DFT results

| Formula | Space group | System | Functional | Remark | Result |
|---|---|---|---|---|---|
| CaY2Ru | - | thin (110)-oriented layer, film thickness ~10 Å, plane indexed on the ordered lattice, Sr replacing the outermost Ca atoms | vdW-DF3-opt1 | - | density of states within about 0.2 eV of the Fermi level 1.004 states/eV per atom |
| InNiBi | F-43m | - | r2SCAN | - | computed band gap 0.00 eV |
| MgB | R-3m | (11-20)-oriented surface, d_slab = 7.8 Å | vdW-DF3-opt1 | doubtful: it includes the strain energy of another functional's geometry | surface energy 1.68 J/m² |
| Ga3Al3B2P8 | R3m | substitutional selenium impurity at the phosphorus site (site 1 of 8), sublattice concentration 1/24 | r2SCAN | doubtful: the k-mesh, or the interpolation on it, may be too coarse | net spin moment of the cell 0.250 μB; largest spin moment on one atom 0.050 μB |